DFT results

- a-InGaZnO4, Ga atom (bonded to 5 O at 1.86 to 2.00 Å), non-defective cell, melt-quench realization 5: HSE06 on r2SCAN geometries (remark: such values missed their lab check; a learned potential made the glass) C_Q (e²qQ/h) of ⁷¹Ga 25.2 MHz
- amorphous Ga2O3, Ga atom (bonded to 4 O; 3.98 Å from the defect) at interstitial H (charge -1; as H on metal; nearest metals Ga at 1.6 Å, Ga at 2.2 Å, Ga at 2.5 Å, Ga at 2.6 Å and Ga at 3.2 Å): HSE06 on r2SCAN geometries (remark: such values missed their lab check; a learned potential made the glass; usually not the lowest form at this charge; includes a lasting rearrangement of the glass) C_Q (e²qQ/h) of ⁷¹Ga 26.9 MHz
- amorphous In-Ga-O with In:Ga = 1:1, Ga atom (bonded to 4 O; 2.67 Å from the defect) at an O vacancy (charge +2; the missing O was bonded to 1 In and 2 Ga; nearest metals Ga at 1.8 Å, In at 2.3 Å, Ga at 2.7 Å, Ga at 2.8 Å and In at 3.2 Å): LAK on r2SCAN geometries (remark: such values missed their lab check; a learned potential made the glass; includes a lasting rearrangement of the glass) C_Q (e²qQ/h) of ⁷¹Ga -25.6 MHz